First-principles data

## MoF₆(g) + 3/4 Si₂H₆(g) = Mo(s) + 3/2 SiF₄(g) + 9/4 H₂(g)
rev-vdW-DF2 results
remark: this method missed its lab check, putting depositions too far uphill
electronic reaction energy: -6.37 eV
reaction free energy with each gas at 1 bar (200 °C): -7.41 eV
reaction free energy with each gas at 1 bar (300 °C): -7.61 eV
reaction free energy with each gas at 1 bar (400 °C): -7.81 eV